Calculated properties

V_O with added N near the a-HfO$_{2}$/a-In$_{2}$O$_{3}$ interface, 5.4 Å into the amorphous HfO2 from interface 1
functional: HISS
remark: one site in one model; a metastable level in HSE06; includes a wider rearrangement of the stack; the same calculation in HSE06 missed its lab check
(+3/+2) charge transition level above the a-In$_{2}$O$_{3}$ VBM: 1.95 eV
(+2/+1) charge transition level above the a-In$_{2}$O$_{3}$ VBM: 2.11 eV